{"compound": "Ru2Si(100) surface", "space_group": "C2/m, no. 12", "system": "film thickness 4.9 Å", "method": "MGGAC", "E_vac − EF [eV]": 4.11}
{"compound": "Sn3Ge3Si", "space_group": "Cm, no. 8", "system": "neutral V_Sn (site 4 of 6), 42-atom supercell", "method": "PBEsol", "remark": "doubtful", "density of electronic states g(E) within roughly 0.4 eV on either side of the Fermi level [states/eV per atom]": 0.216}